Simulation summary

Task: estimate the r²SCAN linear response, Monte Carlo result for tetragonal Fe3Co9Si4 in I4/mmm, tetragonal (transition: Curie).
Answer: T_C from linear-response J_ij 1519 K